DFT results

monoclinic HfO2 [P21/c], Zr on Hf's site next to interstitial O, charge +1, spin 1/2, about C1 symmetry, nucleus: Zr with 8 O at 2.10 to 2.29 Å, part of the defect, 2.18 Å from the atom with the most spin; HSE06 (remark: this charge is never the stable one; the isotropic part lacks core polarization); axial ⁹¹Zr hyperfine coupling b (A∥ = a + 2b) -0.30 MHz